Calculated properties

Crystal; Space group; Case; Functional; Remark; Result
tetragonal Nb5Mn4Ru; P4/mmm; (001) biaxial strain, ε = +2%; PET-OMat-S (machine-learned potential); -; "E_strained − E_unstrained 13.23 meV atom⁻¹; ⟨σ_∥⟩ (tension positive) 7.083 GPa"
tetragonal ordered Al2Sn0.5Si0.5Te; I-4; (001) biaxial strain, ε = -1%; PET-OMAD-S+D3(BJ) (machine-learned potential); -; "E_strained − E_unstrained 1.267 meV atom⁻¹; ⟨σ_∥⟩ (tension positive) -0.751 GPa"
monoclinic ordered Ta0.2Nb0.8Ru; P2/m; +0.8% uniaxial strain parallel to [001]; PBEsol; doubtful; E_strained − E_unstrained 0.625 meV atom⁻¹
Sn7S2Se2Te3; R-3m; +2.4% biaxial strain in the (0001) plane, other dimensions held; PBEsol; -; "E_strained − E_unstrained 11.21 meV atom⁻¹; ⟨σ_∥⟩ (tension positive) 2.635 GPa"
tetragonal Mn6GaGe; P4/mmm; (100) biaxial strain, ε = +1%; PET-OMat-S (machine-learned potential); -; "E_strained − E_unstrained 0.827 meV atom⁻¹; ⟨σ_∥⟩ (tension positive) 1.005 GPa"
V4Co5Sb5; I-4; +1% biaxial strain in the (100) plane; PET-OMat-S (machine-learned potential); -; "E_strained − E_unstrained 2.461 meV atom⁻¹; ⟨σ_∥⟩ (tension positive) 2.236 GPa"
MgZnSiAl2; I4mm; +3% uniaxial strain along [110]; SevenNet-0 (machine-learned potential); -; "E_strained − E_unstrained 2.684 meV atom⁻¹; σ_uniaxial (tensile > 0) 1.574 GPa"
rhombohedral KNbO3; -; (11-20) biaxial strain, ε = -1.5%; PBEsol; -; "E_strained − E_unstrained 4.730 meV atom⁻¹; ⟨σ_∥⟩ (tension positive) -3.978 GPa"
monoclinic In2ZrSe3; P2_1/m; (010) biaxial strain, ε = -1.2%; rev-vdW-DF2; -; "E_strained − E_unstrained 1.630 meV atom⁻¹; ⟨σ_∥⟩ (tension positive) -0.783 GPa"
orthorhombic Bi2Se3; -; +1.5% uniaxial strain parallel to [010]; GFN1-xTB (tight binding); doubtful: it relaxed to a cell whose proportions differ from the given one's by over 8%; "E_strained − E_unstrained 1.078 meV atom⁻¹; σ_uniaxial (tensile > 0) 0.902 GPa"
tetragonal LaCoNb2O7Br; P4/mmm; (001) biaxial strain, ε = +1.5%; PET-OMat-S (machine-learned potential); -; "E_strained − E_unstrained 4.222 meV atom⁻¹; ⟨σ_∥⟩ (tension positive) 2.791 GPa"
rhombohedral CaSnC2O6; R-3; (0001) biaxial strain, ε = +1.5%; SevenNet-l3i5 (machine-learned potential); -; "E_strained − E_unstrained 1.827 meV atom⁻¹; ⟨σ_∥⟩ (tension positive) 1.437 GPa"
antiperovskite Ca3SnO; Pm-3m; +1.5% biaxial strain in the (110) plane; PBEsol+D3(BJ); -; "E_strained − E_unstrained 4.204 meV atom⁻¹; ⟨σ_∥⟩ (tension positive) 2.209 GPa"
Si2CP4; Aea2; +3.6% shear strain between [010] and [100]; r²SCAN; -; "E_strained − E_unstrained 0.527 meV atom⁻¹; shear stress σ_s 0.223 GPa"
hexagonal LaLi3Al2; P6/mmm; +1% [11-20] uniaxial strain, lateral dimensions fixed; PBEsol; -; "E_strained − E_unstrained 0.205 meV atom⁻¹; σ_uniaxial (tensile > 0) 0.247 GPa"
Ti2TaVN2; P4mm; -1.5% biaxial strain in the (100) plane; PET-OMat-S (machine-learned potential); -; "E_strained − E_unstrained 5.460 meV atom⁻¹; ⟨σ_∥⟩ (tension positive) -4.631 GPa"
rhombohedral AlGa4NP4; R3m; (0001) biaxial strain, ε = -3%; rMS-RPBEl; -; "E_strained − E_unstrained 22.10 meV atom⁻¹; ⟨σ_∥⟩ (tension positive) -6.772 GPa"
monoclinic W2S3; P2_1/m; (001)-plane biaxial strain: +1%, cell clamped out of plane; PET-OMat-S (machine-learned potential); -; "E_strained − E_unstrained 2.570 meV atom⁻¹; ⟨σ_∥⟩ (tension positive) 2.425 GPa"
rhombohedral Bi; -; strained +1.5% in shear between [1-100] and [11-20]; PBEsol; -; "E_strained − E_unstrained 0.530 meV atom⁻¹; shear stress σ_s 0.344 GPa"
ScPt6Ag; P4/mmm; +1.6% biaxial strain in the (001) plane; MACE-MPA-0 (machine-learned potential); -; "E_strained − E_unstrained 4.838 meV atom⁻¹; ⟨σ_∥⟩ (tension positive) 2.904 GPa"
monoclinic Cu2CdGeSe2Te2; C2; (010) biaxial strain, ε = -2.4%; MACE-MPA-0 (machine-learned potential); -; "E_strained − E_unstrained 4.642 meV atom⁻¹; ⟨σ_∥⟩ (tension positive) -1.174 GPa"
Hf3B2N; P-3m1; -1.2% uniaxial strain along [0001]; PET-OMat-S (machine-learned potential); -; "E_strained − E_unstrained 1.318 meV atom⁻¹; σ_uniaxial (tensile > 0) -2.682 GPa"
rhombohedral ordered In0.5Ga0.5S0.5Se0.5; R3m; (0001) biaxial strain, ε = +1.6%; LDA; -; "E_strained − E_unstrained 4.005 meV atom⁻¹; ⟨σ_∥⟩ (tension positive) 1.601 GPa"
antiperovskite Ba3SnO; Pm-3m; (001) biaxial strain, ε = +1.5%; BLYP; -; "E_strained − E_unstrained 2.747 meV atom⁻¹; ⟨σ_∥⟩ (tension positive) 0.910 GPa"
monoclinic Ag2ZnSnSTe3; Cm; (001) biaxial strain, ε = +2%; PBEsol; -; "E_strained − E_unstrained 3.003 meV atom⁻¹; ⟨σ_∥⟩ (tension positive) 0.842 GPa"
tetragonal Rh8Ge; I4/mmm; (110) biaxial strain, ε = +1.5%; CHGNet 0.3.0 (machine-learned potential); -; "E_strained − E_unstrained 2.320 meV atom⁻¹; ⟨σ_∥⟩ (tension positive) 1.762 GPa"
tetragonal TiAu4; I4/m; (001) biaxial strain, ε = -1%; r2SCAN+rVV10+SOC; -; "E_strained − E_unstrained 0.994 meV atom⁻¹; ⟨σ_∥⟩ (tension positive) -0.876 GPa"
orthorhombic Pb2ZrSnO6; Pmm2; (001) biaxial strain, ε = +1%; PBEsol; -; "E_strained − E_unstrained 2.351 meV atom⁻¹; ⟨σ_∥⟩ (tension positive) 2.635 GPa"
orthorhombic ZrMnPt2; Pmmm; (001) biaxial strain, ε = +1%; PET-OMat-S (machine-learned potential); not the ground state; "E_strained − E_unstrained 1.627 meV atom⁻¹; ⟨σ_∥⟩ (tension positive) 1.624 GPa"
tetragonal CrNi6Sb; P4/mmm; +0.8% uniaxial strain parallel to [110]; MACE-MPA-0 (machine-learned potential); -; "E_strained − E_unstrained 0.486 meV atom⁻¹; σ_uniaxial (tensile > 0) 1.588 GPa"
tetragonal ordered GaAs0.4Sb0.6; I-4m2; +2.4% [110] uniaxial strain, lateral dimensions fixed; GAM; -; "E_strained − E_unstrained 3.216 meV atom⁻¹; σ_uniaxial (tensile > 0) 1.711 GPa"
tetragonal TiPdSi2; P4/mmm; (001)-plane biaxial strain: +2%, cell clamped out of plane; MACE-MPA-0 (machine-learned potential); -; "E_strained − E_unstrained 10.85 meV atom⁻¹; ⟨σ_∥⟩ (tension positive) 5.700 GPa"